Cu2ZnO4 (space group C2/c), neutral Zn-on-Cu antisite, 28-atom cell, from the pure elements by r2SCAN => energy of formation -0.26 eV
Au2Zn2In (space group No. 139), neutral Au-on-Zn antisite, pure-element reservoirs, 25-atom supercell by HSE06 (remark: doubtful: it includes the strain energy of another functional's geometry) => energy of formation 0.26 eV
ZrTe, neutral Zr-on-Te antisite in a sheet, zirconium-rich, 36 atoms/cell by r2SCAN+D3(BJ)-ATM (remark: doubtful: it includes the strain energy of another functional's geometry) => energy of formation 1.74 eV
Sc2Pd2Pb (space group P4/mbm), neutral N interstitial, 30-atom cell, from the pure elements by HSE06 (remark: doubtful: it includes the strain energy of another functional's geometry) => energy of formation -0.43 eV
ZrNbAl4 (space group F-43m), neutral Nb vacancy, 24-atom cell, from the pure elements by HSE06 (remark: doubtful: it includes the strain energy of another functional's geometry) => energy of formation 3.05 eV
Zr4O (space group No. 148), neutral interstitial Zr, zirconium-rich, 30 atoms/cell by r2SCAN => energy of formation 3.07 eV
Mg4CuGa (space group No. 15), neutral interstitial Mg, pure-element reservoirs, 24-atom supercell by r2SCAN => energy of formation 0.97 eV
InGa6AlN8 (space group No. 156), neutral interstitial N, pure-element reservoirs, 48-atom supercell by MACE-MPA-0 (machine-learned potential) => energy of formation 3.23 eV
Ba2SrMgO (space group No. 123), neutral Ba-on-Mg antisite, pure-element reservoirs, 30-atom supercell by MACE-MPA-0 (machine-learned potential) => energy of formation 1.11 eV
Cd3ZnTe4 (space group No. 6), neutral Cd monovacancy (site 1 of 3), pure-element reservoirs, 32-atom supercell by r2SCAN => energy of formation 2.81 eV
rhombohedral Ba2BiTaO6, neutral Bi monovacancy, pure-element reservoirs, 40-atom supercell by MACE-MPA-0 (machine-learned potential) => energy of formation 3.80 eV
InGa5Al2Sb8 (space group No. 1), neutral Ga-on-Al antisite (site 1 of 2), pure-element reservoirs, 32-atom supercell by vdW-DF3-opt2 (remark: doubtful: it includes the strain energy of another functional's geometry) => energy of formation 0.10 eV